Calculations on a nickel substitutional on silicon (Ni$_{\mathrm{Si}}$) in 4H-silicon carbide (4H polytype, charge -2, spin 1, on the hexagonal site of Si, about C3v symmetry, nucleus: C with 3 Si at 1.81 Å and 1 Ni at 2.03 Å, 2.03 Å from the atom with the most spin) with HSE06 yield a principal ¹³C hyperfine value (smallest in size) of -0.91 MHz, a principal ¹³C hyperfine value (middle in size) of -3.41 MHz, a principal ¹³C hyperfine value (largest in size) of -3.41 MHz and a core-polarization part of the isotropic ¹³C hyperfine coupling of -0.81 MHz.